DFT results

Formula & Symmetry & Functional & Remark & Alloy formation enthalpy from the C2/c parent compounds ScBiS$_{2}$ and ScSbS$_{2}$ [meV/atom] \\
\hline
Sc$_{2}$BiSbS$_{4}$ & C2 & PET-OMAD-S (machine-learned potential) & doubtful: the cell and its end members may not have kept one structure & -1.854 \\